Within r2SCANh, Cd₇Si₈SbAs₄P₁₂ in #1 is found to have an atomic volume of 22.0 Å³ per atom.

TiAuAl in #194 was studied in DFT-r2SCAN, where its surface energy for the energetically favored orientation and termination equals 1.10 J m-2 and its Φ (lowest-energy face, lowest-energy termination) equals 4.53 eV.

a NbVCo(011) slab in #38 was studied in DFT-r2SCAN, where its specific surface energy equals 2.67 J m-2.

Within DFT-PBEsol, La3Pd4Zn4 in Immm is found to have a ΔEf of -0.67 eV/atom.